Calculated properties

crystal  symmetry  case  functional  remark  result
InGaZnO4 in non-crystalline form  -  reaction Zn-O + NH3 → Zn-NH2 + H-O of one molecule with one Zn-O bond, at one 1.97 Å bond picked for a low transition state, with the attacked Zn bonded to 5 O, and the leaving O to 2 Zn, 1 Ga and 1 In at angles of 91°, 104° and 148° to the bond, in the product  r2SCAN+rVV10  a learned potential made the glass; other bonds change too; the attacked bond doesn't fully break  Bader charge of the attacked Zn 1.24 e; Bader charge of the leaving O -1.32 e; Bader charge of the molecule's N -1.37 e; Bader charge of the transferred H 0.64 e
α-cristobalite SiO2(101) slab bearing 4.9 single silanols (≡Si-OH) per square nanometer of surface  -  band of the Si-O stretch of OH bonded to Si (mixed with the motion of the slab's own bonds; bend of OH bonded to Si; the higher in wavenumber of 2 such; 6 modes per cell) at the reacting site before the step O-MoOCl3* + NH3 → O-MoOCl2(NH2)* + HCl (earlier: MoOCl4 binds at O-H and loses Cl as HCl), supercell cross-section 1.6 nm²  rev-vdW-DF2  -  mean length of the stretching bonds 1.635 Å
fully strained Al0.25Ga0.75N on (0001) GaN  -  N atom (bonded to 1 H at 1.00 Å and 3 Ga at 1.96 Å; bonded to the added H; 1.4 Å into the GaN from the interface at the Ga face (0001) of GaN) at interstitial H (charge +1; 2.4 Å into the GaN from the interface at the Ga face (0001) of GaN) in a stack  PBEsol ΔSCF on HSE06 geometries  atoms' shifts narrowly missed their lab check; one small model of the interface; the alloy is an ordered stand-in  core-level N 1s binding-energy shift (relative to the mean line inside the GaN without the defect) 1.14 eV; initial-state part of the N 1s shift (relative to the mean line inside the GaN without the defect) 0.75 eV; final-state (screening) part of the N 1s shift (relative to the mean line inside the GaN without the defect) 0.39 eV
atomic N adsorbate on Si-terminated NbSi2(10-12) with a preadsorbed Si density of 3.9 per nm²  -  cell cross-section 1.53 nm^2  rev-vdW-DF2  the surface itself rearranges; the search may have missed a lower arrangement of the layer  shortest bond from adsorbate N to surface Si 1.72 Å; shortest bond from adsorbate N to surface Nb 2.23 Å
α-Al2O3  -  beryllium at the aluminum position, defect charge +3, Be relaxes away from the ideal site  r2SCAN + T-matrix  not checked against measurements; the defect's scattering is probably a little low; a charged defect's resonance can depend on the cell's size  lowest resonant phonon-scattering frequency (sharp or broad, from the scattering phase shifts) 4.7 THz
interstitially incorporated O close to where an amorphous Al2O3 film meets bixbyite-phase In2O3(001)  -  7.5 Å into the bixbyite In2O3 from interface 1, bonded to 1 In + 2 O at charge +2, bonded to 4 In at charge -2  HISS  one site in one model; not converged with the cell's size; the same calculation in HSE06 missed its lab check  transition level above valence band of bixbyite In2O3 (+2/+1) 1.44 eV
(010) YF3  -  reaction YI2* + F* + SiI4(g) → YI3* + SiFI3(g) at a top Y atom (originally bonded to 8 F), 1.66 nm^2 surface supercell  r2SCAN+rVV10  not checked against measurements  reaction energy of the ligand's uptake -0.32 eV
ZrO2 in non-crystalline form  -  reaction Zr-O + H2S → Zr-SH + H-O of one molecule with one Zr-O bond, for one representative 2.18 Å Zr–O bond, attacked Zr coordinated by 7 O, leaving O by 3 Zr, at 102° and 103° to the breaking bond  r2SCAN on r2SCAN+rVV10 geometries  barely checked against measurements; a learned potential made the glass; other bonds change too; probably about 0.2 eV too low, to judge by coupled cluster on molecules; the search is unsure in glasses with a metal; the attacked bond doesn't fully break; a higher saddle may lie on the way  transition-state energy (relative to the free gas and the empty glass) 4.48 eV; activation barrier (from the molecule's lowest state beside the bond) 0.51 eV
Ir(111) (clean surface)  -  surface Ir atom (bonded to H and 9 Ir, and to Si of the adsorbate; 0.1 Å above the adsorbate-free surface's top heavy atom; one of 2 alike) beside reacted SiH2(NMe2)2 (split into C4H12N2Si (on Ir) and 2 × H (on Ir)), θ = 0.98 nm⁻²  r2SCAN on r2SCAN+rVV10 geometries  other products may be lower  Bader charge of Ir (ground state) -0.50 e; Bader charge of Ir (with the core hole, counting its charge) -0.59 e; range of the initial-state Ir 4f7/2 shifts over the like atoms (highest less lowest) 0.07 eV
the reaction Al(CH3CH(CH2)CH3)2(Me-amd)* → Al(CH3CH(CH2)CH3)(Me-amd)* + CH3CH(CH2)CH3* on Al-terminated Ni2Al3(10-11)  -  Me-amd: N,N'-dimethylacetamidinate  RPBE//rev-vdW-DF2  this method puts whole depositions too far uphill  reaction energy (each species adsorbed separately) -1.02 eV
ferroelectric orthorhombic HfO2  -  complex of silicon at the hafnium position and tantalum at the hafnium position, most stable geometry for each charge state  r2SCAN  not checked against measurements  lowest principal value of the elastic dipole (positive if it expands the crystal) (charge -1, Fermi level at the valence band top) -4.2 eV; middle principal value of the elastic dipole (positive if it expands the crystal) (charge -1, Fermi level at the valence band top) 6.9 eV; highest principal value of the elastic dipole (positive if it expands the crystal) (charge -1, Fermi level at the valence band top) 7.9 eV
[RuO2(H2PO4)(OH)(H2O)](aq)  -  trigonal bipyramidal, singlet, ligand bound by 1 phosphoryl O, protonated at phosphoryl O ×2; ligand, in any protonation state: phosphate  B3LYP-D4/C-PCM with 12 explicit outer waters  a closed shell was kept, though an open one is lower  mean bond length from Ru to the ligand's phosphoryl O 2.022 Å; mean bond length from Ru to oxo 1.679 Å; mean bond length from Ru to hydroxide 1.884 Å; mean bond length from Ru to water 2.072 Å; number of hydrogen bonds donated to the outer waters 4; number of hydrogen bonds accepted from the outer waters 3
zinc-blende InAs  F-43m  interstitial Zn, charge +2, no free-carrier scattering, 1e20 defects/cm³  PBEsol (partly with r2SCAN force constants) + T-matrix and Boltzmann transport  the same calculation in r2SCAN missed its lab check on dopants that give free carriers; the defect's scattering is probably a little low; the host's gap nearly or wholly closes in this functional  mean phonon-defect scattering rate (0.5 THz) 0.076 ns⁻¹; mean phonon-defect scattering rate (1 THz) 14 ns⁻¹; mean phonon-defect scattering rate (1.5 THz) 61 ns⁻¹; mean phonon-defect scattering rate (2 THz) 44 ns⁻¹
Ge–O bond cleavage in Ge(OH)-OGeOH (a cluster model of GeO) by H2O2 in aqueous solution with the reagent's O–O bond left intact  -  associative pathway, 3 additional explicit waters, etchant concentration 1 mol/L  ωB97M-V/SMD//B3LYP-D4  this method missed its lab check; no saddle was found, so a constrained structure stands in for it  Gibbs energy of the first transition state relative to the separated reactants (Ge-O forms, 25 °C) 31.2 kJ/mol; Gibbs energy of the third transition state relative to the separated reactants (Ge-O forms and Ge-O breaks, 25 °C) 30.9 kJ/mol
bare GaP(110)  -  etch step *GaF + HF(g) → *GaF-F + H (on 1 P) (HF splitting its H-F bond; once the site has reacted with 1 HF), 1.25 nm² cell  ωB97M-V//r2SCAN+rVV10  not checked against measurements; other bonds change too; the product isn't quite the equation's  reaction energy (from the separated reactants to the product) -0.91 eV
Si2Cl6/CoSi2(111) (Si-terminated) with 3.4 Cp/nm² preadsorbed  -  cell cross-section 1.49 nm^2  optB88-vdW//rev-vdW-DF2  the same calculation in rev-vdW-DF2 missed its lab check on clean surfaces; the search may have missed a lower arrangement of the layer  adsorption energy (negative if bound) -0.78 eV
aqueous [Hf(C4H3O5)(OH)3]²⁻  -  octahedral, singlet, ligand bound by 1 alcohol O and 2 carboxyl O; ligand, in any protonation state: L-malate  ωB97M-V/SMD//B3LYP-D4 with 12 explicit outer waters  -  total intrinsic atomic orbital charge on the outer waters -0.59 e
the aqueous cleavage of the Si-N bond of Si(SiH3)2(NH2)-NHSiH3 (a cluster model of silicon-rich nitride) by water (helped by H3PO4)  -  3 further explicit waters, etchant at 1 mol/L, associative path  r2SCAN-D4/SMD//B3LYP-D4  this method missed its lab check; no saddle was found, so a constrained structure stands in for it  Gibbs energy of the first transition state relative to the separated reactants (Si-O forms, 25 °C) 16.6 kJ/mol; Gibbs energy of the sixth transition state relative to the separated reactants (Si-N breaks, 25 °C) -11.9 kJ/mol
gas-phase dissociative ionization e⁻ + CrO2H(NMe2) → Cr(O)H(NMe2) + O⁺ + 2 e⁻  -  -  CCSD(T)//ωB97X-D3(BJ)  not checked against measurements; some of this molecule's thresholds have a large triples correction  thermochemical threshold energy at 0 K 19.35 eV
a single Fe adatom on TiN(111), with a full layer of NH in the places of the next N  -  -  r2SCAN+rVV10  this method missed its lab check on metal adatoms; an idealized termination  adsorption energy from the free atom (negative if bound) -2.871 eV
wurtzite AlN  P63mc, hexagonal  complex of oxygen at the nitrogen position and hydrogen in an interstitial position, total spin moment of 0 μB in the +2 charge state and 1 μB in the +1 charge state, with a metastable structure in the +2 charge state  HISS  one charge is never the lowest (negative U); the pair isn't bound at some charges; the carrier changes its orbital on the way; one vibration describes it poorly; from an extrapolated curve; such barriers missed their lab check, and real ones can be far lower  classical capture barrier from the configuration-coordinate curves (electron capture at charge +2) 0.02 eV; Marcus capture barrier (electron capture at charge +2) 0.06 eV; Marcus capture barrier (hole capture at charge +1) 0.01 eV
the reaction Ti(CH3)2Cp2(g) + 6 Al(CH3)2Cl(g) + 13/2 H2(g) → Al3Ti(s) + 3 Al(CH3)Cl2(g) + 2 CpH(g) + 11 CH4(g)  -  -  CCSD(T) with measured sublimation enthalpies and rev-vdW-DF2's formation energy of the solid  -  reaction enthalpy at 298 K -5.55 eV
zircon-type ZrSiO4  -  complex of an oxygen vacancy defect and hydrogen in an interstitial position, charge -2, spin 1/2, about C1 symmetry, nucleus: Zr with 1 H at 1.87 Å and 6 O at 2.23 to 2.66 Å, with the most spin  r2SCAN on HSE06 geometries  hardly checked against measurements for such a metal; much of the isotropic part may be the PAW potential's error; the isotropic part is numerically unsure by about 3 MHz; the orbital term is left out, and may be large; the isotropic part lacks core polarization; in a test radical the isotropic part was over 25% off the all-electron value  isotropic ⁹¹Zr hyperfine coupling a 52.2 MHz
thermal ALD of Ti5Si3 on Si/Ti-terminated Ti5Si3(0001) from Ti(N(CH3)2)2Cl2, then Si3H8  -  doses: 10 Pa for 2 s then 100 Pa for 10 s, with 5 s purges  a mean-field microkinetic model on r2SCAN+rVV10//rev-vdW-DF2 (worse than guessing on published processes)  this model missed its lab check; growth from the precursor alone may be false; the model has no sink for the precursor's carbon, so any that stays limits growth; no growth of Ti5Si3, with solid TiH2 favoured; that may be false, as this functional puts deposition too far uphill  net Si growth per cycle (100 °C) 0.00 atoms/nm²; net Ti growth per cycle (100 °C) 0.00 atoms/nm²